Calculated properties

* Ga3Sc5 [I4/mcm, No. 140], (213) facet: r2SCAN+rVV10 surface formation energy 1.54 J/m2
* AlPtTi [P6_3/mmc, No. 194], (10-12) facet: r²SCAN surface formation energy 1.75 J/m2
* ZnCd2S3 [Imm2, No. 44], (132) facet: r²SCAN surface formation energy 0.48 J/m2
* GaB15As8P8 [C2, No. 5], (201) facet: r²SCAN surface formation energy 1.58 J/m2
* KNa2CuO2 [I4mm], (100) surface: r2SCAN+rVV10 surface formation energy 0.59 J/m2
* GdPd3 [Pm-3m], (100) surface: r²SCAN surface formation energy 1.64 J/m2
* Ga2MgGeN4 [I-42m, No. 121], (102) facet: r2SCAN+rVV10 surface formation energy 2.23 J/m2
* B4C [Cm], (10-1) surface: r²SCAN (remark: may be polar) surface formation energy 3.49 J/m2
* La4S2Cl3 [P-3m1, No. 164], (0001) facet: r2SCAN+rVV10 surface formation energy 0.11 J/m2
* BeGeAs2 [I-42d, No. 122], (114) facet: r²SCAN (remark: may be polar) surface formation energy 1.03 J/m2
* Lu5Si3C [P6_3/mcm, No. 193], (10-12) facet: r²SCAN surface formation energy 1.30 J/m2
* MnPt2Si [Pnma, No. 62], (100) facet: r²SCAN surface formation energy 1.38 J/m2
* Al7Cu2Y3 [R-3m, No. 166], (02-21) facet: r²SCAN surface formation energy 1.38 J/m2
* Fe9ZrHf2 [R-3m, No. 166], (11-20) facet: r²SCAN surface formation energy 2.53 J/m2
* IrNi3Sc2 [R-3m, No. 166], (10-14) facet, spin polarization neglected: r²SCAN surface formation energy 2.15 J/m2
* sodium zirconium oxide [C2/c, No. 15], (101) facet: r²SCAN surface formation energy 0.82 J/m2
* silicon dibromide dichloride [C2/c, No. 15], (11-1) facet: r2SCAN+rVV10 surface formation energy 0.09 J/m2
* Ti2Ge3 [Cmce], (150) surface: r²SCAN surface formation energy 1.35 J/m2
* Mg4YBa3 [P4/mmm, No. 123], (103) facet: r²SCAN surface formation energy 0.57 J/m2
* pyrochlore-type lanthanum zirconium oxide, (331) facet: r²SCAN surface formation energy 1.24 J/m2
* dibarium silicide [Pnma, No. 62], (100) facet: r²SCAN surface formation energy 0.52 J/m2
* W9C4 [R32], (10-11) surface: r²SCAN surface formation energy 2.88 J/m2
* Ag2HgSnTeS3 [Cm], (001) surface: r2SCAN+rVV10 surface formation energy 0.37 J/m2
* Co3Be5 [Im-3m], (110) surface, no spin: r²SCAN surface formation energy 2.82 J/m2